DFT results

At the r2SCAN level, BaNd₂Mn₂O₇ [I4/mmm] (remark: 4f moments left out; the magnetic order is undecided) shows a largest atom-resolved magnetic moment of 3.37 μB, a saturation magnetisation μ_0M_s of 0.60 T, a spin polarization ratio at the Fermi energy (absolute value) of 100 % and an E(lowest non-FM order) − E(FM) of 0.0 meV per magnetic atom.

At the r2SCAN level, Li₃Cu₄CoO₈ [C2/m] (remark: the magnetic order is undecided) shows a largest atom-resolved magnetic moment of 0.68 μB, a saturation magnetisation μ_0M_s of 0.13 T, a spin polarization ratio at the Fermi energy (absolute value) of 63 % and an E(lowest non-FM order) − E(FM) of 0.0 meV per magnetic atom.

According to r2SCAN, MgHf₂Ni₉ [R3̄m] has a largest atom-resolved magnetic moment of 0.27 μB, a saturation magnetisation μ_0M_s of 0.10 T, a spin polarization ratio at the Fermi energy (absolute value) of 74 % and an E(lowest non-FM order) − E(FM) of 6 meV per magnetic atom.

According to r2SCAN, Ti3Ni12Ga [P-6m2] (remark: the magnetic order is undecided) has a largest atom-resolved magnetic moment of 0.13 μB, a saturation magnetisation μ_0M_s of 0.04 T and a spin polarization ratio at the Fermi energy (absolute value) of 74 %.

At the r2SCAN level, Nb₈FeRh₂₃ [P4/mmm] shows a largest atom-resolved magnetic moment of 2.86 μB, a saturation magnetisation μ_0M_s of 0.00 T, a spin polarization ratio at the Fermi energy (absolute value) of 0.00 % and an E(lowest non-FM order) − E(FM) of -4 meV per magnetic atom.

At the r2SCAN level, EuNiIn₅ [P4/mmm] shows a largest atom-resolved magnetic moment of 6.81 μB, a saturation magnetisation μ_0M_s of 0.00 T, a spin polarization ratio at the Fermi energy (absolute value) of 0.00 % and an E(lowest non-FM order) − E(FM) of -24 meV per magnetic atom.

According to r2SCAN, Ba₄Y₂Cu₆NiO₁₅ [Cmmm] has a largest atom-resolved magnetic moment of 0.71 μB, a saturation magnetisation μ_0M_s of 0.00 T, a spin polarization ratio at the Fermi energy (absolute value) of 0.00 % and an E(lowest non-FM order) − E(FM) of -32 meV per magnetic atom.

According to r2SCAN, NbRh3Al2 [P-3m1] (remark: the magnetic order is undecided) has a largest atom-resolved magnetic moment of 0.10 μB, a saturation magnetisation μ_0M_s of 0.05 T, a spin polarization ratio at the Fermi energy (absolute value) of 23 % and an E(lowest non-FM order) − E(FM) of 0.0 meV per magnetic atom.

At the r²SCAN+U level, BaNi₄O₈ [R3̄m] shows a largest atom-resolved magnetic moment of 1.67 μB, a saturation magnetisation μ_0M_s of 0.00 T and an E(lowest non-FM order) − E(FM) of -2 meV per magnetic atom.

At the r²SCAN+rVV10 level, Sr₅Sb₃ [P6₃/mcm] shows a largest atom-resolved magnetic moment of 0.06 μB, a saturation magnetisation μ_0M_s of 0.04 T and a spin polarization ratio at the Fermi energy (absolute value) of 13 %.

At the r²SCAN+U level, SrFe₂Sb₂O₈ [P2₁/c] shows a largest atom-resolved magnetic moment of 3.45 μB, a saturation magnetisation μ_0M_s of 0.00 T and an E(lowest non-FM order) − E(FM) of -5 meV per magnetic atom.

At the HSEsol level, Bi₇V₈ReO₃₂ [P1] (remark: the magnetic order is undecided) shows a largest atom-resolved magnetic moment of 1.33 μB, a saturation magnetisation μ_0M_s of 0.07 T and an E(lowest non-FM order) − E(FM) of 17 meV per magnetic atom.